Calculated properties

| Crystal | Theory | Remark | Length of the breaking Si-I bond in the transition state [Å] | Magnitude of the imaginary frequency at the transition state in the rigid-slab approximation [cm-1] | Q_ads^TS (Bader, net) [e] | Change in forward activation energy on including zero-point energy [eV] |
|---|---|---|---|---|---|---|
| the reaction SiBr2I2* → SiBr2I* + I* on Mo/Si-terminated tetragonal MoSi2(110) | rev-vdW-DF2 | the barrier may be too low, as DFT didn't follow the whole path | 3.87 | 30 | -0.75 | 0.00 |